Computed values

Cd3ZnS3Te (space group Pm)
functional: PBEsol
remark: doubtful
mean electronic relative permittivity: 6.939
long-wavelength refractive index (mean over directions): 2.634

CdGeTeO6 (space group P312, no. 149)
functional: r2SCAN
mean electron mass: 0.29 m_e

Ga4AlAs5 (space group I-4)
functional: HISS
theoretical band gap: 2.18 eV
measured: Al0.2Ga0.8As (alloy, F-43m): band gap = 1.76 eV (film, low temperature, -400 mV bias, photocurrent onset)

KSbO2 (space group C2/c)
functional: HSE06
theoretical smallest direct gap: 3.028 eV

GaAlBAs3 (space group P3m1, no. 156)
functional: PBEsol
lowest optical phonon at the zone centre (negative if imaginary): 57.90 cm⁻¹
mean lattice thermal conductivity at 300 K: 25.44 W/(m K)
lattice thermal conductivity across the c axis at 300 K: 27.97 W/(m K)
mean lattice thermal conductivity at 300 K with a single isotope of each element: 25.85 W/(m K)

RbIrS2 (space group R-3m, no. 166)
functional: DD-RSH-CAM
theoretical smallest direct gap: 2.857 eV

Ga3BNAs3 (space group Cm, no. 8)
functional: HSE06
volume: 17.6 Å³/atom

Ag2CuGaF6 (space group C2/m)
functional: r2SCAN
volume: 13.5 Å³/atom